Formula	Symmetry	Functional	Result
Ti4CBi2	Pbam	r²SCAN	electron occupation of the 6p subshell per bismuth atom 3.7; occupied Bi 6p band centre relative to E_F -3.45 eV
La2PdAu	Amm2	r²SCAN	electron occupation of the 5d subshell per gold atom 9.5; occupied Au 5d band centre relative to E_F -5.22 eV
AgNi12Sb3	P4/mmm	r²SCAN	electron occupation of the 3d subshell per nickel atom 8.9; occupied Ni 3d band centre relative to E_F -1.91 eV; electron occupation of the 4d subshell per silver atom 9.8; occupied Ag 4d band centre relative to E_F -5.24 eV; electron occupation of the 5s subshell per antimony atom 1.6; occupied Sb 5s band centre relative to E_F -11.01 eV
U2SbN2	I4/mmm	r²SCAN	electron occupation of the 6d subshell per uranium atom 2.0; occupied U 6d band centre relative to E_F -4.05 eV; electron occupation of the 5f subshell per uranium atom 2.8; occupied U 5f band centre relative to E_F -1.35 eV; electron occupation of the 5s subshell per antimony atom 1.5; occupied Sb 5s band centre relative to E_F -9.12 eV
Ir4MgSr2Sb3	P-4m2	r²SCAN	electron occupation of the 5d subshell per iridium atom 8.4; occupied Ir 5d band centre relative to E_F -2.70 eV; electron occupation of the 5s subshell per antimony atom 1.6; occupied Sb 5s band centre relative to E_F -10.53 eV; electron occupation of the 5p subshell per antimony atom 3.6; occupied Sb 5p band centre relative to E_F -4.32 eV
PtCa6P2	P-62m	r2SCAN+rVV10	electron occupation of the 5d subshell per platinum atom 9.4; occupied Pt 5d band centre relative to E_F -3.01 eV; electron occupation of the 3p subshell per phosphorus atom 5.0; occupied P 3p band centre relative to E_F -2.73 eV
In2MgBaGe	Imm2	r²SCAN	electron occupation of the 5p subshell per barium atom 6.0; occupied Ba 5p band centre relative to E_F -14.22 eV; electron occupation of the 5s subshell per indium atom 1.2; occupied In 5s band centre relative to E_F -6.07 eV; electron occupation of the 5p subshell per indium atom 2.6; occupied In 5p band centre relative to E_F -2.92 eV
MnHCO3	P2_1/c	r2SCAN+U+rVV10	electron occupation of the 2p subshell per oxygen atom 4.8; occupied O 2p band center relative to the valence band maximum -4.81 eV
C11H12ClNO4S	P-1	r2SCAN+rVV10	electron occupation of the 2p subshell per nitrogen atom 3.4; occupied N 2p band center relative to the valence band maximum -5.34 eV; electron occupation of the 3p subshell per sulfur atom 1.6; occupied S 3p band center relative to the valence band maximum -7.86 eV; electron occupation of the 3p subshell per chlorine atom 5.1; occupied Cl 3p band center relative to the valence band maximum -3.88 eV
Zn6PdLa	P4/mmm	r²SCAN	electron occupation of the 3d subshell per zinc atom 10; occupied Zn 3d band centre relative to E_F -7.33 eV
Ga2PtPd3La2	P3m1	r²SCAN	electron occupation of the 5d subshell per lanthanum atom 2.0; occupied La 5d band centre relative to E_F -2.70 eV; electron occupation of the 4f subshell per lanthanum atom 0.2; occupied La 4f band centre relative to E_F -2.42 eV; electron occupation of the 4d subshell per palladium atom 9.3; occupied Pd 4d band centre relative to E_F -3.38 eV
SnZr5Sb3	P6_3/mcm	r²SCAN	electron occupation of the 4d subshell per zirconium atom 3.3; occupied Zr 4d band centre relative to E_F -2.33 eV; electron occupation of the 5s subshell per tin atom 1.3; occupied Sn 5s band centre relative to E_F -8.36 eV; electron occupation of the 5p subshell per tin atom 2.8; occupied Sn 5p band centre relative to E_F -3.41 eV
matlockite-type SrClF	-	r²SCAN	electron occupation of the 3p subshell per chlorine atom 5.8; occupied Cl 3p band center relative to the valence band maximum -0.76 eV; electron occupation of the 2p subshell per fluorine atom 5.8; occupied F 2p band center relative to the valence band maximum -2.43 eV
Mn3K2Br8	C2/m	r2SCAN+U+rVV10	electron occupation of the 3p subshell per potassium atom 6.0; occupied K 3p band center relative to the valence band maximum -12.42 eV; electron occupation of the 3d subshell per manganese atom 5.2; occupied Mn 3d band center relative to the valence band maximum -3.18 eV; electron occupation of the 4p subshell per bromine atom 5.6; occupied Br 4p band center relative to the valence band maximum -1.91 eV
WTeO6	P2_1/c	r²SCAN	electron occupation of the 2p subshell per oxygen atom 4.9; occupied O 2p band center relative to the valence band maximum -2.47 eV
InAuZn2S4	I-42m	r²SCAN	electron occupation of the 3d subshell per zinc atom 10; occupied Zn 3d band center relative to the valence band maximum -6.80 eV; electron occupation of the 5d subshell per gold atom 9.7; occupied Au 5d band center relative to the valence band maximum -2.70 eV; electron occupation of the 5s subshell per indium atom 0.9; occupied In 5s band center relative to the valence band maximum -7.15 eV
MnB2H8	I4_1/acd	r²SCAN	electron occupation of the 3d subshell per manganese atom 5.3; occupied Mn 3d band center relative to the valence band maximum -1.82 eV; electron occupation of the 2p subshell per boron atom 2.8; occupied B 2p band center relative to the valence band maximum -2.77 eV; electron occupation of the 1s subshell per hydrogen atom 1.0; occupied H 1s band center relative to the valence band maximum -4.01 eV
Co2Sc2Ge	Immm	r²SCAN	electron occupation of the 4p subshell per germanium atom 3.4; occupied Ge 4p band centre relative to E_F -3.34 eV
Ca2MnAsO6	P21/m	r2SCAN+U	electron occupation of the 3d subshell per manganese atom 4.9; occupied Mn 3d band center relative to the valence band maximum -3.38 eV; electron occupation of the 4s subshell per arsenic atom 0.6; occupied As 4s band center relative to the valence band maximum -9.78 eV; electron occupation of the 4p subshell per arsenic atom 1.2; occupied As 4p band center relative to the valence band maximum -5.95 eV
TlAsH2Cl8	P-1	r2SCAN+rVV10	electron occupation of the 1s subshell per hydrogen atom 0.5; occupied H 1s band center relative to the valence band maximum -5.68 eV; electron occupation of the 3p subshell per chlorine atom 5.3; occupied Cl 3p band center relative to the valence band maximum -2.05 eV
ZnMg2Sr3	P4/mmm	r²SCAN	electron occupation of the 3d subshell per zinc atom 10; occupied Zn 3d band centre relative to E_F -7.12 eV
IrTa2Ti	P4_2/mmc	r²SCAN	electron occupation of the 3d subshell per titanium atom 2.9; occupied Ti 3d band centre relative to E_F -1.63 eV; electron occupation of the 5d subshell per tantalum atom 4.1; occupied Ta 5d band centre relative to E_F -2.38 eV; electron occupation of the 5d subshell per iridium atom 7.8; occupied Ir 5d band centre relative to E_F -3.46 eV
Na2Sb5O3S2C2N2F9	P-1	r2SCAN+rVV10	electron occupation of the 5s subshell per antimony atom 1.6; occupied Sb 5s band center relative to the valence band maximum -6.31 eV; electron occupation of the 5p subshell per antimony atom 1.4; occupied Sb 5p band center relative to the valence band maximum -4.36 eV; electron occupation of the 2p subshell per carbon atom 2.1; occupied C 2p band center relative to the valence band maximum -4.31 eV
Zr4PtGa	P4/mcc	r²SCAN	electron occupation of the 4p subshell per gallium atom 2.5; occupied Ga 4p band centre relative to E_F -2.11 eV